Computed values

When n-type carriers in CaB2S3O13 (P21/m, monoclinic) is calculated with HSE06+SOC, the Seebeck coefficient at 300 K (doping 1e+18 per cm³) is -423 μV/K, the Seebeck coefficient at 300 K (doping 1e+19 per cm³) is -232 μV/K and the Seebeck coefficient at 300 K (doping 1e+20 per cm³) is -87 μV/K.
When n-type carriers in alpha-titanium nitride iodide is calculated with HSE06+SOC, the Seebeck coefficient at 300 K (doping 1e+18 per cm³) is -453 μV/K, the Seebeck coefficient at 300 K (doping 1e+19 per cm³) is -256 μV/K and the Seebeck coefficient at 300 K (doping 1e+20 per cm³) is -73 μV/K.